Computed values

With DFT-LDA, we obtain for Ir5Sn7 (I4mm) (+3% uniaxial strain along [001], other dimensions held) (remark: doubtful) a D(E) averaged from about 0.4 eV below to about 0.4 eV above EF of 0.392 states/eV per atom.